Computed values

Within HSE06, GaAl₄P₄As (Cm) is found to have a lattice constant a of 12.92 Å, a length of lattice vector b of 3.896 Å, a cell length c of 9.543 Å, a theoretical density of 2.991 g/cm3, a mean nearest-neighbour distance of 2.375 Å and a conventional unit cell angle β of 119.5 degrees.
A vanadium-on-Ti substitution in lithium niobate-type magnesium titanate (1 in 8) was studied in r²SCAN, where its lattice constant a equals 5.061 Å, its cell length c equals 13.71 Å, its ⟨d_NN⟩ (dopant site, 3-fold coordination) equals 1.841 Å and its volume change per atom equals -0.441 %.